formula, system, method, remark, mean energy of the minority-spin Mn d level in the conduction band (above the valence band edge) [eV], bottom of the minority-spin Mn d level in the conduction band (above the valence band edge) [eV], top of the minority-spin Mn d level in the conduction band (above the valence band edge) [eV], filling of the minority-spin Mn d level in the conduction band [%], share on Mn of the minority-spin Mn d level in the conduction band [%]
"In₂O₃ (cubic, Ia-3) with a substitutional Mn content of 9.5×10²⁰/cm³ (3.12% of In lattice sites)", "charge-neutral periodic doping, site bonded to 6 oxygen atoms, cell fixed to the undoped r2SCAN lattice, dopant site symmetry 2, no spin-orbit interaction", LAK on r2SCAN geometries, "not checked against measurements; another form is close in energy, and other methods may prefer it", 4.74, 4.22, 5.60, 0.0, 70
"SiGe:Mn (F-43m, N_Mn = 7.3×10²⁰ cm⁻³, 3.12% of Si sites)", "ordered alloy supercell, periodic charge-neutral doping, pristine r2SCAN lattice constants, SOC not included", TASK on r2SCAN geometries, not checked against measurements; its carriers are neither clearly free nor bound; the valence band edge is ill-defined, 2.28, 1.57, 3.36, 0.0, 43